crystal; system; functional; remark; absolute IR intensity A per cell (E-field perpendicular to the surface) [km/mol]
Q³ α-cristobalite SiO₂(101) surface (4.9 SiOH nm⁻²); band of the symmetric N-C stretch of CH3 bonded to N (3 modes per cell) at the reacting site after the step O-H* + HfCp(NMe2)3 → O-Hf(NMe2)3* + CpH, cell covering 1.6 square nanometres; r2SCAN+rVV10; "not checked against measurements; the product may have lower forms"; 120